First-principles data

crystal & symmetry & functional & remark & result \\
\hline
Ba32Y15AgO48F16 & Cm, No. 8 & DFT-r2SCAN & - & net magnetic moment 0.0 μB per atom \\
Ga4BeP4Se & Pmn21, No. 31 & DFT-r2SCAN & - & bulk modulus 85 GPa \\
(0001)-oriented V7NbTi6S26 surface & P-3, No. 147 & the study of adsorption in HSE06+D4 (starting from r2SCAN's structures) & on one of two sides that nearly tie & adsorption energy of H by HSE06+D4 -0.78 eV \\
Al3Zn2Cd2Cu3Te8Se2 & C2, No. 5 & DFT-r2SCAN & - & bulk modulus 54 GPa \\